| crystal | space group | functional | result |
|---|---|---|---|
| Bi1 Ca1 O5 P1 | P-1 | r2SCAN shifted to the HSE06 gap+SOC | n (λ = 589 nm, E at 31° to c) 1.91; n (λ = 589 nm, E at 46° to a) 1.93; refractive index at 589 nm in a direction 46° from the b axis 1.96 |
| Ti2FeCoIr2Ga2 | P-4m2 | r2SCAN meta-GGA | DOS(E_F) 0.18 per eV per atom |
| Cl6 In1 Mn1 Pu1 | P-31c | r2SCAN+U | Mn-projected spin moment magnitude from a calculation with spin-orbit coupling 4.50 μ_B; Pu-projected spin moment magnitude from a calculation with spin-orbit coupling 4.56 μ_B |
| Hf1 Mg1 | P-3m1 | r2SCAN meta-GGA | average QTAIM charge of Mg 0.59 e; average QTAIM charge of Hf -0.59 e |